DFT results

| formula | case | method | remark | out-of-plane IR intensity per cell [km/mol] |
|---|---|---|---|---|
| SiO2(101) (α-cristobalite, 4.9 single silanols/nm²) | band of the torsion of OH bonded to Si (mixed with the torsion of OH bonded to B; one mode per cell) at the reacting site before the step B-O-H* + HfCl4 → B-O-HfCl3* + HCl (earlier: BCl3 binds at O-H and loses Cl as HCl, then H2O replaces the grafted group's Cl with OH, releasing HCl (twice)), 1.6 nm² supercell | rev-vdW-DF2 | not checked against measurements | 0.1 |